First-principles data

DFT-r2SCAN run on orthorhombic Sr₄PdPb in Pmn2₁ finished: density of states within about 0.4 eV of the Fermi level = 0.522 states/eV per atom
DFT (LDA) run on Zr2PtZn in P4mm finished: density of states within about 0.4 eV of the Fermi level = 0.590 states/eV per atom
rev-vdW-DF2 run on (010) orthorhombic IrPtSi₂ surface in Pmc2₁, 18.1 Å film (remark: doubtful: it includes the strain energy of another functional's geometry) finished: surface energy = 2.42 J/m²
DFT-PBEsol run on wurtzite Si₀.₅Ge₀.₅ in P6₃mc finished: lattice constant a = 3.913 Å, lattice constant c = 6.460 Å, density = 3.905 g/cm³, mean distance to the nearest neighbour = 2.401 Å, shortest distance between two atoms other than H = 2.401 Å
DFT-PBE run on orthorhombic GaAlNAs in Pmm2, Si at the Ga position (SiGa), 12.5% Si finished: lattice constant a = 3.567 Å, lattice constant b = 3.738 Å, lattice constant c = 4.998 Å, mean distance from the doped site to its 2 nearest neighbours = 1.790 Å, change in volume per atom = 0.463 %
DFT-PBE run on (0001) hcp La surface in P6₃/mmc, 15.2 Å film (remark: doubtful: the average over energy may be far from the value at the Fermi level itself, and can even change the other way) finished: density of states within about 0.2 eV of the Fermi level = 2.521 states/eV per atom
DFT-r2SCAN run on (101̄0) rhombohedral ordered Sc₀.₅Al₀.₅N surface in R3̄m, 5.2 Å film finished: calculated band gap = 0.00 eV
DFT-PBE run on monoclinic Hf₂ZrS₅Se in Cm, isolated sheet, 1 layer (remark: doubtful: it includes the strain energy of another functional's geometry) finished: formation energy = -1.59 eV per atom